Calculated properties

C8H17NO2 [#4] by r2SCAN+rVV10 → computed band gap Eg 5.43 eV
Be2Si2As3P [#5] by HSE06 → computed band gap Eg 1.60 eV
Ti3Se3S [#176] by r2SCAN → computed band gap Eg 0.00 eV
Rh4SbAs3 [#6] by HSE06 → computed band gap Eg 0.00 eV
Cu2La2O5 [#15] by r2SCAN+U → computed band gap Eg 1.30 eV
Ag2Cd3(P2O7)2 [P-1] by HSE06 → computed band gap Eg 3.70 eV
C24H32CdN4O14S2 [P-1] by HSE06 → computed band gap Eg 3.90 eV
InZr6Hf [#123] by r2SCAN → computed band gap Eg 0.00 eV